First-principles data

FeCo3PtNi3 (space group Pmm2), +2.4% uniaxial strain along [010], other dimensions held by EAM (force field) => energy relative to the unstrained cell 5.990 meV/atom, uniaxial stress, positive in tension 6.791 GPa
ordered Hf₀.₅Zr₀.₅Se₂, sheet, in-plane ε_xx = ε_yy = +1.6% by HSE06@PBE => electron affinity 4.60 eV
NbZrTi₂O₈ (space group #119) by PBE => net magnetic moment 0.07 μB per atom
MgZnS2 (space group R3m) by HSE06@PBE => calculated smallest direct gap 3.611 eV
beta-Si₃N₄ (space group #176), ε_biax = +1.5% in the (0001) plane by GFN1-xTB (tight binding) => calculated band gap 4.50 eV [measured: unstrained Si3N4 (amorphous): band gap = 4.8 eV (photoelectron spectroscopy)]
PbSi₃C₂Ge₂ (space group #156) by PET-OMat-S (machine-learned potential) (remark: doubtful: it includes the strain energy of another functional's geometry) => formation energy 0.23 eV per atom
Na₂Mn₆AgO₁₂ (space group #147) by PBE+U => largest spin moment on one atom 3.710 μB
LaLuAl₂O₆ (space group #121) by MACE-MPA-0+D3(BJ) (machine-learned potential) => volume 10.4 Å³ per atom
Cd₂ZnS₂Se (space group #156) by LDA => hole mass (harmonic mean over directions) 0.238 m_e
ordered Sn₀.₁₂₅Si₀.₈₇₅ (space group #6), +1% biaxial strain parallel to (001), zero out-of-plane strain by PBEsol => mean distance to the nearest neighbour 2.389 Å, shortest distance from Si to its first shell of neighbours 2.324 Å, longest distance from Si to its first shell of neighbours 2.588 Å
ordered Ga₀.₅Al₀.₅Te, sheet, in-plane ε_xx = ε_yy = +1.6% by PBE0@PBE => calculated band gap 3.07 eV
L12 HfRh₃, under an applied pressure of 12 GPa by PBE => density of states within about 0.2 eV of the Fermi level 0.829 states/eV per atom, mean Fermi velocity 4.503 10⁵ m/s
PtNi₃ (space group #47), +1.6% [010] uniaxial strain by LDA => net magnetic moment 0.54 μB per atom [measured: unstrained Ni0.75Pt0.25 (alloy): saturation moment per atom = 0.44 μB]
LiAuReCl₆ (space group #146) by rev-vdW-DF2 => largest spin moment on one atom 2.254 μB
KAuO2 (space group Cmcm), +2% uniaxial strain along [001], other dimensions held by MACE-MPA-0 (machine-learned potential) => energy relative to the unstrained cell 3.914 meV/atom, uniaxial stress, positive in tension 2.990 GPa
K2TaSbO6 (space group P4/mmm) by PBEsol => mean electron effective mass 0.24 electron masses